Simulation summary

compound & symmetry & case & method & remark & energy relative to the R-3m ordering [meV atom⁻¹] \\
\hline
cubic ordered Sc0.5Ga0.5N & No. 227 & - & DFT-PBEsol & - & 6.327 \\
monoclinic ordered PbSe0.5Te0.5 & No. 12 & ordered P2/m structure with 50% unlike-atom pairs & GFN1-xTB (tight binding) & - & 0.004 \\
cubic ordered Mg0.5Zn0.5O & No. 227 & - & DFT-PBE & doubtful: it includes the strain energy of another functional's geometry & 0.149 \\
cubic CoRh & No. 227 & - & DFT-r2SCAN & doubtful: it includes the strain energy of another functional's geometry & -3.813 \\
CoFe & Pm-3m & - & DFT-PBE & doubtful: it includes the strain energy of another functional's geometry & -131.0 \\